Calculated properties

| Compound | Space group | Case | Method | Result |
|---|---|---|---|---|
| B1 cadmium sulphide | - | +1% (110) biaxial strain, out-of-plane dimension fixed | LDA | E_strain 2.285 meV per atom; average of the two in-plane principal stresses (tension taken as positive) 1.851 GPa |
| Ta2Si3C5 | P3m1, No. 156 | - | rSCAN | theoretical energy gap 0.00 eV |
| Fe7Al2 | P-3m1, No. 164 | +1.2% isotropic strain within the (0001) plane | EAM (force field) | lowest ω_opt(Γ) (< 0 if imaginary) 119.4 cm⁻¹ |
| ZrCu2Ni2Ga | Imm2 | -1% biaxial strain in the (001) plane | r²SCAN | average volume per atom 13.1 Å3/atom |